Crystal & Space group & Case & Method & Remark & Result \\
\hline
elementary step Ir(cyclo[C(CH$_2$CH$_2$)CHCHCHCH])(ads) → Ir(ads) + cyclo[C(CH$_2$CH$_2$)CHCHCHCH](ads) on the Ir(100) surface & - & - & optB88-vdW//rev-vdW-DF2 & this method puts whole depositions too far uphill; an adsorbate's ring lies on the surface, and has nearly left its metal & energy change of the surface reaction, each species adsorbed on its own -0.02 eV \\
4H-SiC & P63mc & Cl on C's site next to P on C's site, 4H polytype, charge -1, spin 1/2, on the hexagonal site of C and the quasi-cubic site of C, about C1 symmetry, nucleus: Si with 4 C at 1.88 to 1.89 Å, 2.68 Å from the atom with the most spin & DD-PBE0 on HSE06 geometries & probably depends on the cell's size; rough, as it's sensitive to the k-mesh; the isotropic part lacks core polarization & isotropic ²⁹Si hyperfine parameter A$_{iso}$ -38.8 MHz; axial component b of the ²⁹Si hyperfine tensor (A∥ = a + 2b) -1.79 MHz \\
In at the Σ9 (114)[1-10] symmetric tilt grain boundary in fcc Cu & - & substituting for Cu on the boundary plane, one solute atom per 1.08 nm² & DFT-r2SCAN & this method missed its lab check & segregation energy relative to a substitutional site in bulk Cu (negative = favorable segregation) -0.04 eV \\
α-aluminum(III) oxide & R$\bar{3}$c & $\mathrm{Cl_{O}}$–$\mathrm{La_{Al}}$, charge 0, spin 1/2, about C1 symmetry, nucleus: Al with 5 O at 1.79 to 1.95 Å and 1 Cl at 2.25 Å, 3.4 Å from the atom with the most spin & r2SCAN on HSE06 geometries & this charge is never the stable one; the sign means little, as η is near 1 & ²⁷Al nuclear quadrupole coupling constant (NQCC) -3.25 MHz \\
initially bare diamond(100), with symmetric dimers (2×1), after adsorbing 4.0 HF per nm² & - & removal of one surface atom as CF4(g), periodic surface cell, 1.01 nm² in area & r2SCAN+rVV10 & not checked against measurements; an upper bound; r2SCAN+rVV10's magnetism here may be an artefact & minimum removal energy over the sites sampled, any ligands coming from the surface 12.60 eV \\
hexagonal Al$_3$Ir & P6$_3$/mmc & freestanding 3.1-nm-thick (0001)-oriented thin film, atomic layers: 24, termination: Al on Al/Ir (both surfaces), as-cut outer layer spacing: 1.32 Å, temperature: 300 K, current direction: [11$\bar{2}$0] & PBEsol on rescaled r2SCAN geometries & not checked against measurements & width-normalized ballistic conductance at ΔE$_F$ = -0.2 eV 12.6 G₀/nm; width-normalized ballistic conductance at ΔE$_F$ = -0.1 eV 12.6 G₀/nm; width-normalized ballistic conductance at ΔE$_F$ = +0.1 eV 12.3 G₀/nm; width-normalized ballistic conductance at ΔE$_F$ = +0.2 eV 12.6 G₀/nm \\
tetragonal PbTiO$_3$ (001) (space group P4mm) grown on SrO-terminated SrRuO$_3$(001) and capped by SrO-terminated SrVO$_3$(001), in short circuit & - & 17 cation planes thick, ending in TiO2, cubic perovskite SrRuO3 and cubic perovskite SrVO3 strained to fit the film, abrupt single-domain model, polarized away from the top interface, reached by spontaneous reversal from the opposite polarity, planes counted from the interface that the polarization points away from & r2SCAN+rVV10 & not checked against measurements & cation ⟨q$_{Bader}$⟩ in cation layer 1 2.30 e; cation ⟨q$_{Bader}$⟩ in cation layer 2 1.43 e; cation ⟨q$_{Bader}$⟩ in cation layer 3 2.31 e; cation ⟨q$_{Bader}$⟩ in cation layer 4 1.44 e; cation ⟨q$_{Bader}$⟩ in cation layer 5 2.31 e; cation ⟨q$_{Bader}$⟩ in cation layer 6 1.44 e \\
Al on Ga's site near the interface of amorphous Al2O3 on β-Ga2O3(-201) & - & 0.5 Å into the β-Ga2O3 from interface 1 & DFT-HSE06 & one site in one model; shallow levels aren't counted & stable charge across the gap of β-Ga2O3 0.00 e \\
polar Pca2₁ Hf$_{0.5}$Zr$_{0.5}$O$_2$ with cation-site Al and anion-site F fractions of 6.25% and 3.12% respectively & - & fully relaxed, one Hf$_{15}$Zr$_{15}$Al$_2$O$_{62}$F$_2$ SQS, lowest unconstrained polarization switching pathway found for 32 f.u. & DFT-PBEsol & not checked against measurements & ferroelectric switching barrier 44.7 meV per formula unit \\
amorphous InGaZnO_x (In/Ga/Zn molar ratio 2/1/2) & - & O atom (bonded to 2 In and 1 Ga; 3.44 Å from the defect) at interstitial H (charge -1; as a hydroxyl; nearest metals Ga at 2.3 Å, Ga at 2.5 Å, Ga at 2.6 Å, Zn at 2.6 Å and In at 2.6 Å) & DFT-r2SCAN & not checked against measurements; a learned potential made the glass; metals trap two of the electrons, and in HSE06 such forms are almost never as stable as charge +1; includes a lasting rearrangement of the glass; without the cell's charged background, about 0.2 eV higher per unit of positive charge; with the core hole its sign may differ & O 1s XPS binding energy shift (initial-state approximation) referenced to the mean of all O sites in the defect-free film -0.63 eV; O 1s binding energy shift without final-state effects, relative to the same atom in the absence of the defect -0.37 eV \\
vacant Si site near the boundary between Si$_3$N$_4$ and a Si(111) substrate & - & 3.7 Å into Si from interface 1, 4-fold Si-coordinated site & HISS & one site in one model; the defect moves or rebonds away from this site; the same calculation in HSE06 missed its lab check & trap energy E$_T$ − E$_V$ for the 0/-1 transition, referenced to the Si valence band 1.09 eV \\
zincblende Si$_{0.5}$Ge$_{0.5}$ & - & $\mathrm{P_{Ge}}$–$\mathrm{Sb_{Si}}$, 0 charge state in the ordered alloy & DFT-r2SCAN & - & average net Bader charge of 2 silicon atoms at a distance of 6.4 Å from the defect centre 0.35 e \\
reaction Rh(hfac)(CO)2* → Rh(CO)2* + hfac* on Rh(111) precovered with 15.9 Zn per nm² & - & 1.57 nm² cell, hfac: hexafluoroacetylacetonate & RPBE//rev-vdW-DF2 & - & E$_{TS}$ − E(gas-phase reactant) 1.83 eV; transition-state destabilization relative to the clean surface, both energies referenced to the gas (positive = less stable) 1.35 eV \\
free-standing (0001) La$_2$O$_3$ slab (hexagonal, P-3m1) comprising 4 cation layers & - & hkl for a 3.9 × 3.9 × 6.1 Å cell, 2×2 in-plane cell, +5 HF per face per 53 Å² & r2SCAN+rVV10 & not checked against measurements; the film left that phase as it relaxed, and what it became depends on the search; the phase may yet survive in DFT & mean bond length of OH bound to 4 cations (inside the film) 2.66 Å; mean Bader charge of OH bound to 4 cations (inside the film) -0.77 e; mean bond length of OH bound to 5 cations (inside the film) 2.71 Å; mean Bader charge of OH bound to 5 cations (inside the film) -0.78 e \\
wurtzite gallium mononitride & P6$_3$mc & point defect $\mathrm{Pd_{Ga}}$, neutral charge state, spin moment 3 μ$_B$, defect density 1×10²⁰ cm⁻³, within the RTA at 300 K & PBEsol (partly with r2SCAN force constants) + T-matrix and Boltzmann transport & the same calculation in r2SCAN missed its lab check; leaves out scattering by the defect's spin or reorientation & cut-off frequency below which phonon modes account for 50% of the lattice heat conduction 2.0 THz; mean free path below which phonons carry 50% of the heat 710 nm \\
homogeneous gas-phase protolytic reaction between Ru(OH)Cl(CO)$_3$ and H$_2$O producing Ru(OH)$_2$(CO)$_3$ and HCl & - & - & ωB97M-V//ωB97X-D3(BJ) & this method missed its lab check on transition metals' reaction enthalpies & molar reaction enthalpy Δ$_r$H at T = 298 K 90.2 kJ/mol; molar Gibbs energy change on reaction at 100 °C and a pressure of 1 bar 91.1 kJ/mol; molar Gibbs energy change on reaction at 200 °C and a pressure of 1 bar 91.1 kJ/mol; molar Gibbs energy change on reaction at 300 °C and a pressure of 1 bar 90.9 kJ/mol; molar Gibbs energy change on reaction at 400 °C and a pressure of 1 bar 90.5 kJ/mol \\